Task: estimate the DFT (PBEsol) result for a (100) film of IrSn4 (about 13 Å thick, with Ge for the outermost Sn).
Answer: mean nearest-neighbor separation 2.626 Å, geometric thickness (center to center of the outermost atoms) 11.48 Å and nearest-neighbour distance from a substitution site to the rest of the slab 2.396 Å

Q: What does hybrid DFT (HSE06) give for Sc on the Ta site (ScTa) in Ta₆GaSb (Pm-3) (1 out of 24) (remark: doubtful: it includes the strain energy of another functional's geometry)?
A: The ΔE_sub is 0.2 eV.

Task: estimate the hybrid DFT (HSE06) result for ordered Cd₀.₂₅Hg₀.₂₅Zn₀.₅Te (Cm).
Answer: lattice constant a 16.63 Å, cell parameter along the b axis 4.479 Å, length of lattice vector c 7.778 Å, crystal density 6.172 g/cm³, mean nearest-neighbor separation 2.711 Å and ∠(a, c) of the conventional cell 117.6 deg

Task: estimate the DFT (r2SCAN) result for the (101) surface of Hf5PtZn4 (P4/mmm) (12.9 Å film).
Answer: mean nearest-neighbor separation 2.769 Å, film thickness t from the outermost nuclear positions 12.36 Å and smallest interatomic separation 2.657 Å

Task: estimate the DFT (r2SCAN) result for Ta₂Ir₂AlSb (I-42d).
Answer: volume 19 Å³/atom

Task: estimate the HISS+SOC result for the (001) surface of Cs2PbCl2Br2 (I4/mmm) (8.9 Å film).
Answer: ionisation energy 5.7 eV

Q: What does HISS+SOC give for a Sc₂As(101) slab (P4/nmm) (film thickness 13.9 Å)?
A: The N(E) within ~0.2 eV of EF is 0.579 states/eV per atom.

Q: What does hybrid DFT (HSE06) give for Pb on the Ga site (PbGa) (site 2 of 3) in ScIn₂Ga₃N₆ (P3m1) (doped with 16.7% lead) (remark: doubtful)?
A: The total spin moment per cell is 0.250 μ_B and the max. atomic spin moment ms is 0.090 μ_B.

Task: estimate the DFT (r2SCAN) result for Te substituting for Sb in Ga5As3Sb2 (Cm) (1 in 6).
Answer: lattice constant a 7.172 Å, cell parameter along the b axis 20.89 Å, length of lattice vector c 4.148 Å, average nearest-neighbor distance at the 4-coordinate dopant site 2.731 Å and per-atom volume change ΔV/V0 1.515 %

Task: estimate the rVV10 result for ordered W₀.₆Mo₀.₄S₁.₄Se₀.₆ (Cm).
Answer: K0 55 GPa

Q: What does hybrid DFT (HSE06) give for a Pt₂AuSn₄(10-11) slab (R-3m) (film thickness 11.3 Å) (remark: doubtful: it includes the strain energy of another functional's geometry)?
A: The surface energy is 0.7 J/m2.

Q: What does DFT (r2SCAN) give for a (010) film of SrRuSi2 (about 8 Å thick (on the ordered crystal's own axes), with Fe for the outermost Ru)?
A: The magnetic moment per atom is 0.2 μ_B/atom.

Task: estimate the r2SCAN+SOC result for a Nb₈Sn(110) slab (I4/mmm) (film thickness 13.9 Å).
Answer: calculated E_gap 0.0 eV

Task: estimate the HSE12 result for the (10-10) surface of YScN2 (R-3m) (6.7 Å film) (remark: doubtful: it includes the strain energy of another functional's geometry).
Answer: surface energy 3.1 J/m2

Q: What does r2SCANh give for Li₂BaSiSSe₃ (Cm)?
A: The calculated width of the largest electronic gap close to EF is 3.102 eV and the calculated energy gap between occupied and unoccupied states is 3.102 eV.

Task: estimate the r2SCAN+rVV10 result for a MnSn₄Te₅(110) slab (I4) (film thickness 20.7 Å) (remark: not the ground state; doubtful: it includes the strain energy of another functional's geometry).
Answer: surface energy 0.4 J/m2

Task: estimate the r2SCAN+SOC result for Nb on the Zr site (NbZr) in Hf₂ZrC₂ (R-3m) (1 out of 7) (remark: doubtful: it includes the strain energy of another functional's geometry).
Answer: ΔE_sub 0.4 eV

Task: estimate the r2SCAN+D3(BJ)-ATM result for a BaTiO₃(001) slab (C2/m) (film thickness 6.0 Å).
Answer: ionisation energy 5.9 eV

Task: estimate the DFT (PBEsol) result for Pd on the Ni site (PdNi) in ZrNi₃S₃ (R-3) (1 out of 12).
Answer: lattice constant a 6.285 Å, length of lattice vector c 17.99 Å, average nearest-neighbor distance at the 4-coordinate dopant site 2.370 Å and per-atom volume change ΔV/V0 1.623 %

Q: What does DFT (r2SCAN) give for SnPb₂Cd₂S₅ (Cm)?
A: The crystal density is 6.366 g/cm³, the mean nearest-neighbor separation is 2.704 Å, the lattice constant a is 12.64 Å, the cell parameter along the b axis is 5.827 Å, the length of lattice vector c is 9.037 Å and the ∠(a, c) of the conventional cell is 134.0 deg.

Q: What does DFT (PBEsol) give for Mg₁₂S₁₀TeSe (C2)?
A: The me* is 0.26 m_0.

Q: What does MACE-MPA-0 (machine-learned potential) give for a neutral Ti vacancy defect (VTi) (next to 8 Ti) in Ti₃In (Fm-3m) (32-atom supercell, Ti-rich conditions)?
A: The E_form is 0.9 eV.

Task: estimate the DFT (PBEsol) result for WMo₆ (I4/mmm).
Answer: lowest Γ-point phonon frequency excluding acoustic modes (imaginary reported as negative) 87.86 cm-1

Q: What does hybrid DFT (HSE06) give for a Ta₃Mo(010) slab (P2₁/m) (film thickness 4.6 Å) (remark: doubtful: it includes the strain energy of another functional's geometry)?
A: The surface energy is 2.8 J/m2.

Task: estimate the DFT (r2SCAN) result for a neutral Pd vacancy in BaSr3Pd (Pm-3m) (35-atom cell).
Answer: N(E) within ~0.4 eV of EF 0.855 states/eV per atom

Task: estimate the TASK result for Sr₄Te₃ (R-3m).
Answer: calculated width of the largest electronic gap close to EF 1.163 eV and calculated energy gap between occupied and unoccupied states 0.105 eV

Task: estimate the v2-sregTM result for a neutral Cr-on-Mg antisite (CrMg) (next to 1 Cr, 1 Ga and 10 Mg) in Mg₁₄CrGa (P-6m2) (32-atom supercell).
Answer: N(E) within ~0.4 eV of EF 0.413 states/eV per atom, spin polarization near the Fermi level -7.85 %, total spin moment per cell 12.09 μ_B and max. atomic spin moment ms 3.830 μ_B

Q: What does MACE-MPA-0 (machine-learned potential) give for a RhNiP(100) slab (P4/nmm) (film thickness 8.7 Å)?
A: The surface energy is 1.6 J/m2.

Q: What does DFT (LDA) give for Cu on the Ag site (CuAg) (site 1 of 3) in Pt₃Ag₅ (R-3m) (1 out of 20)?
A: The N(E) within ~0.4 eV of EF is 0.450 states/eV per atom.

Task: estimate the r2SCAN+rVV10 result for a neutral O interstitial (Oᵢ) in Ba₂ScFeO₆ (Fm-3m) (40-site supercell, all Δμ = 0 relative to the elemental phases) (remark: not the ground state).
Answer: E_form 1.9 eV

Task: estimate the rVV10 result for a 2D slab of HfVSe₄ (P2₁/m) (2L).
Answer: magnetic moment per atom 0.2 μ_B/atom

Q: What does WC give for Rh on the Ag site (RhAg) in delafossite AgInO₂ (1 out of 7) (remark: doubtful: it includes the strain energy of another functional's geometry)?
A: The ΔE_sub is 1.8 eV.